* Bi2ScNaO6 in R3, #146, biaxially strained by -1.5% in the (0001) plane: r2SCAN meta-GGA strain normal to the (0001) plane 1.678 %
* Rh2Cu3 in R-3m, +1.5% biaxial strain in the (0001) plane: r2SCAN meta-GGA strain normal to the (0001) plane -1.145 %
* Pt9NiMn2 in P-3m1, #164, biaxially strained by +0.8% in the (0001) plane: GGA-PBEsol strain normal to the (0001) plane -0.629 %
* wurtzite beryllium telluride in P63mc, #186, biaxially strained by +2.4% in the (0001) plane: r2SCAN meta-GGA strain normal to the (0001) plane -0.705 %